Computed values

| Formula | System | Method | Remark | Result |
|---|---|---|---|---|
| clean Ni(111) surface | Zn atom (in C2H5Zn; bonded to C, and to 3 Ni of the surface) of the adsorbed product of the step ZnEt2 → ZnEt* + Et*, at a coverage of 1.20/nm² | RPBE ΔSCF on r2SCAN+rVV10 geometries | not checked against measurements; the product may have lower forms | work-function-corrected Zn 2p3/2 core-level shift relative to Zn bonded to 2 C in gaseous ZnEt2 (adsorbate-free surface Φ added) -2.39 eV |
| amorphous Ga-Zn oxide (Ga:Zn = 1:1) | O atom (bonded to 1 Ga and 3 Zn; 3.39 Å from the defect) at an O vacancy (charge +2; the missing O was bonded to 1 Ga and 2 Zn; nearest metals Zn at 1.9 Å, Ga at 2.4 Å, Zn at 2.4 Å, Ga at 2.7 Å and Zn at 2.8 Å) | r2SCAN | such values missed their lab check; a learned potential made the glass | ¹⁷O quadrupolar coupling constant C_Q -3.62 MHz; EFG asymmetry parameter η 0.67 |
| sapphire (Al2O3) | Ni_Al center, charge 0, spin 1/2, about C1 symmetry, nucleus: O with 3 Al at 1.84 to 1.96 Å and 1 Ni at 2.01 Å, 2.01 Å from the atom with the most spin | HSE06 | - | ¹⁷O HFC principal value A_ii (lowest in magnitude) -31.2 MHz; ¹⁷O HFC principal value A_ii (second largest in magnitude) -31.3 MHz; ¹⁷O principal hyperfine coupling constant (largest in magnitude) -69.4 MHz; core-polarization contribution to the ¹⁷O isotropic hyperfine coupling constant 9.40 MHz |
| amorphous In-Ga-Zn oxide (In:Ga:Zn = 1:3:6) | O atom (bonded to 1 Ga and 3 Zn; 2.83 Å from the defect) at an O vacancy holding one H (charge -1; as H on metal; the missing O was bonded to 2 Ga and 2 Zn; nearest metals Zn at 1.8 Å, Zn at 2.2 Å, Ga at 2.7 Å, Ga at 3.1 Å and Ga at 3.4 Å) | r2SCAN | not checked against measurements; a learned potential made the glass; it may ionize in a larger cell; metals trap two of the electrons, and in HSE06 such forms are almost never as stable as charge +1; without the cell's charged background, about 0.2 eV higher per unit of positive charge; with the core hole its sign may differ | O 1s binding energy shift without final-state effects, relative to the O average in the defect-free film -0.23 eV; ΔE_B(O 1s, initial state) with respect to the same site in the defect-free cell -0.19 eV |